First-principles data

| crystal | symmetry | case | method | remark | result |
|---|---|---|---|---|---|
| orthorhombic NbHfN2(1 1 0) | Pbcm | slab thickness = 8.0 Å | PBEsol | - | density of states within about 0.2 eV of the Fermi level 0.504 states/eV per atom |
| hexagonal Sn3Pd2PtY3(10-10) | P-62m | slab thickness = 19.3 Å | HSEsol | - | density of states within about 0.2 eV of the Fermi level 0.382 states/eV per atom |
| InAgCa2 | - | (100)-cut slab, thickness ≈ 10 Å, indexed as {110} in the underlying cubic cell, Sr substituted for the outermost Ca | vdW-DF2 | doubtful | density of states within about 0.2 eV of the Fermi level 0.711 states/eV per atom |
| tetragonal Zr8Sc(0 0 1) | I4/mmm | slab thickness = 6.6 Å | PBEsol | - | density of states within about 0.2 eV of the Fermi level 1.875 states/eV per atom |
| Ti2GaN | - | (11-20) film, about 9 Å thick (on the ordered crystal's own axes), with Hf for the outermost Ti | r²SCAN | - | density of states within about 0.2 eV of the Fermi level 0.487 states/eV per atom; spin polarisation near the Fermi level 1.92 %; largest spin moment on one atom 0.078 μB |
| triclinic Cu13Ni2(0 1 0) | P-1 | slab thickness = 10.7 Å | HISS | - | density of states within about 0.2 eV of the Fermi level 0.243 states/eV per atom |
| La3Rh4Ga2 | C2/m | (010) surface, 8.4 Å film | r²SCAN | - | density of states within about 0.2 eV of the Fermi level 0.678 states/eV per atom |
| tetragonal Al5PdCo4 | P4/mmm | - | BEEF-vdW | - | density of states within about 0.2 eV of the Fermi level 0.369 states/eV per atom |